DFT results

Formula  Symmetry  Method  Remark  Energy per atom referenced to the R-3c structure [meV per atom]
Lu2Se3  C2/c  WC  doubtful: it includes the strain energy of another functional's geometry  -15.81